According to r²SCAN, Al2Ni9Mo [P4/mmm, #123] (remark: doubtful: it includes the strain energy of another functional's geometry) has a ΔE_f of -0.31 eV atom⁻¹.

At the GGA-PBEsol level, TiNb3Co4Si4 [Pm] shows a ΔE_f of -0.28 eV atom⁻¹.

According to SevenNet-l3i5 (machine-learned potential), La2Pd2Sn [P4/mbm] has a ΔE_f of -0.92 eV atom⁻¹.

At the LDA level, a sheet of Ti2Sn2SSe7 [Cm] (1 layer) (remark: doubtful: it includes the strain energy of another functional's geometry) shows a ΔE_f of -0.67 eV atom⁻¹.